Simulation summary

r²SCAN+SOC run on Na₂Ca₂IrO₆ (C2/m, No. 12) finished: orbital moment per Ir atom for M ∥ [0.73 0 1] = -0.028 μB, Ir orbital moment for magnetization along the b axis = -0.015 μB
r²SCAN+SOC run on CrCoAs₂ (Pmn2₁, No. 31) finished: orbital magnetic moment of chromium with spins along the a axis = -0.005 μB, orbital magnetic moment of cobalt with spins along the a axis = 0.046 μB, orbital moment μL of Cr for spins parallel to the c axis = -0.004 μB
r²SCAN+SOC run on CrMnNi₂ (I4̄m2, No. 119) finished: orbital moment μL of Cr for spins parallel to the c axis = 0.002 μB, orbital moment μL of Mn for spins parallel to the c axis = 0.012 μB, orbital magnetic moment of chromium with spins along the a axis = 0.002 μB, orbital magnetic moment of manganese with spins along the a axis = 0.015 μB
r²SCAN+SOC run on FeRuAlSi (F4̄3m, No. 216) finished: m_orb(Fe) for M ∥ [1 1̄ 1] = 0.011 μB, m_orb(Fe) for M ∥ [110] = 0.014 μB
r²SCAN+SOC run on Co₂NiPd₆ (C2/m, No. 12) finished: orbital moment per Co atom for M ∥ [−0.55 0 1] = 0.099 μB, orbital moment per Ni atom for M ∥ [−0.55 0 1] = 0.072 μB
r²SCAN+SOC run on TaMnRu₂ (Fm3̄m, No. 225) finished: m_orb(Mn) for M ∥ [1 1 1̄] = 0.026 μB, m_orb(Ru) for M ∥ [1 1 1̄] = 0.010 μB, m_orb(Mn) for M ∥ [1 1̄ 0] = 0.030 μB, m_orb(Ru) for M ∥ [1 1̄ 0] = 0.007 μB
r²SCAN+SOC run on CrRuRh₄ (C2/m, No. 12) finished: m_orb(Cr) for M ∥ [301] = 0.010 μB, m_orb(Ru) for M ∥ [301] = 0.020 μB, orbital moment μL of Cr for spins parallel to the c axis = 0.009 μB, orbital moment μL of Ru for spins parallel to the c axis = 0.017 μB
r²SCAN+SOC run on K₂FeF₅ (C2/m, No. 12) finished: Fe orbital moment for magnetization along the b axis = 0.012 μB, orbital moment per Fe atom for M ∥ [1 0 −0.11] = 0.012 μB
r²SCAN+SOC run on MnNi₄Zn₃ (R3̄m, No. 166) finished: orbital moment μL of Mn for spins parallel to the c axis = 0.016 μB, orbital magnetic moment of manganese with spins along the a axis = 0.018 μB
r²SCAN+SOC run on La₃MnGaS₇ (P6₃, No. 173) finished: orbital moment μL of Mn for spins parallel to the c axis = 0.007 μB, orbital magnetic moment of manganese with spins along the a axis = 0.007 μB
r²SCAN+SOC run on PbMgMnCl₆ (P3̄1c, No. 163) finished: orbital moment μL of Mn for spins parallel to the c axis = 0.005 μB, m_orb(Mn) for M ∥ [1 1̄ 0] = 0.005 μB
r²SCAN+SOC run on Ni₃Pt₄Zn (I4/mmm, No. 139) finished: orbital moment μL of Pt for spins parallel to the c axis = 0.065 μB, orbital magnetic moment of platinum with spins along the a axis = 0.084 μB
r²SCAN+SOC run on Hg₂MnTe₃ (P3m1, No. 156) finished: orbital moment per Mn atom for M ∥ [−0.17 −0.34 1] = 0.026 μB, orbital moment per Mn atom for M ∥ [0.50 1 0.04] = 0.020 μB
r²SCAN+SOC run on Sc₈CoNi₂ (C2/m, No. 12) finished: Co orbital moment for magnetization along the b axis = 0.044 μB, Ni orbital moment for magnetization along the b axis = 0.002 μB, orbital moment per Co atom for M ∥ [−0.35 0 1] = 0.041 μB, orbital moment per Ni atom for M ∥ [−0.35 0 1] = 0.000 μB
r²SCAN+SOC run on Ni₆IrZn (P4/mmm, No. 123) finished: orbital moment μL of Ir for spins parallel to the c axis = 0.135 μB, orbital magnetic moment of iridium with spins along the a axis = 0.165 μB
r²SCAN+SOC run on V6MnNi (P4/mmm) finished: orbital moment μL of Mn for spins parallel to the c axis = 0.004 μB, orbital moment μL of Ni for spins parallel to the c axis = 0.010 μB, orbital magnetic moment of manganese with spins along the a axis = 0.005 μB, orbital magnetic moment of nickel with spins along the a axis = 0.014 μB
r²SCAN+SOC run on TiFe₆Ga₆ (Immm, No. 71) finished: orbital magnetic moment of titanium with spins along the a axis = -0.015 μB, Ti orbital moment for magnetization along the b axis = -0.011 μB
r²SCAN+SOC run on Nb2Co3Ga (P63/mmc) finished: orbital moment μL of Nb for spins parallel to the c axis = -0.017 μB, orbital moment μL of Ga for spins parallel to the c axis = 0.001 μB, orbital magnetic moment of niobium with spins along the a axis = 0.005 μB, orbital magnetic moment of gallium with spins along the a axis = -0.003 μB
r²SCAN+SOC run on CrGeSe₃ (P2₁/m, No. 11) finished: orbital moment per Cr atom for M ∥ [1 0 −0.36] = 0.002 μB, Cr orbital moment for magnetization along the b axis = -0.009 μB
r²SCAN+SOC run on V₂FeIr₉ (P4/mmm, No. 123) finished: orbital magnetic moment of vanadium with spins along the a axis = 0.015 μB, orbital moment μL of Fe for spins parallel to the c axis = 0.089 μB
r²SCAN+SOC run on La3FeGa5 (P-62m) finished: orbital moment μL of La for spins parallel to the c axis = -0.004 μB, orbital moment μL of Fe for spins parallel to the c axis = 0.064 μB, La orbital moment for magnetization along the b axis = -0.002 μB, Fe orbital moment for magnetization along the b axis = 0.059 μB
r²SCAN+SOC run on Pt₂CrS₆ (C2/m, No. 12) finished: orbital moment per Cr atom for M ∥ [1 0 0.21] = -0.031 μB, orbital moment per Cr atom for M ∥ [0.23 0 1] = -0.018 μB
r²SCAN+SOC run on YMn₂Si₂ (I4/mmm, No. 139) finished: orbital moment μL of Mn for spins parallel to the c axis = 0.020 μB, orbital magnetic moment of manganese with spins along the a axis = 0.021 μB
r²SCAN+SOC run on CrRh₆Cu (P4/mmm, No. 123) finished: orbital moment μL of Cr for spins parallel to the c axis = 0.015 μB, orbital magnetic moment of chromium with spins along the a axis = 0.022 μB